When Pb2Tm6MnS14 (space group P3) is calculated with r²SCAN (remark: 4f moments left out; the magnetic order is undecided), the net magnetization is 0.22 μB per atom. We ran r²SCAN on Nb3C2 (space group Fddd) and found that its net magnetization is 0.00 μB per atom.